CaY5 (space group Cm, No. 8), (001) face; LDA; surface energy 0.93 J/m²
Pb6Se5 (space group C2/m, No. 12), (10-1) face; r2SCAN+rVV10; ionisation energy 3.94 eV